tetragonal Cr<sub>4</sub>NbGa<sub>3</sub> (space group No. 139) by MS1 → net spin moment 1.18 μ_B/atom
orthorhombic Cu<sub>2</sub>Co<sub>2</sub>In<sub>3</sub>Sn (space group No. 25), in the Cu<sub>2</sub>Au<sub>2</sub>In<sub>3</sub>Sn lattice by r²SCAN → net spin moment 0.40 μ_B/atom
tetragonal Mn<sub>2</sub>FePtPd<sub>2</sub> (space group No. 99) by r²SCAN (remark: not the ground state) → net spin moment 2.11 μ_B/atom
orthorhombic LiMgFeO<sub>3</sub> (space group No. 44), +1.5% strain applied along the [001] axis by HSE → net spin moment 0.00 μ_B/atom
rhombohedral GaCoF<sub>6</sub> (space group No. 148), at 5 GPa by r²SCAN → net spin moment 0.50 μ_B/atom
monoclinic Sb<sub>2</sub>RuFeO<sub>6</sub> (space group No. 8) by GGA-PBEsol → net spin moment 0.45 μ_B/atom
Mn2FePtNi8 (space group Cm), +1.6% biaxial strain in the (100) plane by GGA-PBEsol → net spin moment 1.22 μ_B/atom
orthorhombic Co<sub>5</sub>GaC<sub>2</sub> (space group No. 71), +1% biaxial strain in (001), no Poisson relaxation by GGA-PBEsol → net spin moment 0.00 μ_B/atom
triclinic CuMnO<sub>2</sub> (space group No. 2), -1% strain applied along the [100] axis by vdW-DF2 → net spin moment 0.00 μ_B/atom
TaCoCu2Al4 (space group P4/mmm) by MS-PBEl → net spin moment 0.19 μ_B/atom
tetragonal MnNb<sub>2</sub>O<sub>6</sub> (space group No. 136) by PBEsol+SOC → net spin moment 0.56 μ_B/atom
monoclinic Ni<sub>2</sub>Fe<sub>2</sub>Co<sub>2</sub>Pd (space group No. 8), R3m ordered phase, 0% dissimilar pairs by HSE (remark: doubtful: the cells may be in different spin or electronic states, so their differences needn't come from the stated change) → net spin moment 1.70 μ_B/atom
tetragonal Ba<sub>2</sub>CaRuSe<sub>6</sub> (space group No. 87), +2.4% biaxial strain in (001), no Poisson relaxation by GGA-PBEsol → net spin moment 0.10 μ_B/atom
monoclinic CsTiSe<sub>2</sub> (space group No. 15), biaxially strained by -2% in the (100) plane by LAK → net spin moment 0.25 μ_B/atom
cubic PuPt<sub>2</sub> (space group No. 227) by optB88-vdW+SOC → net spin moment 1.57 μ_B/atom
hexagonal MnCN<sub>2</sub> (space group No. 187) by r²SCAN → net spin moment 0.00 μ_B/atom